DFT results

[rev-vdW-DF2] CH3NCH2(ads) on Pt(111): closest C(ads)–Pt(surf) contact = 2.05 Å, closest N(ads)–Pt(surf) contact = 2.09 Å, internal C-H bond length of the adsorbate = 1.10 Å, longest C–N bond in the adsorbed species = 1.47 Å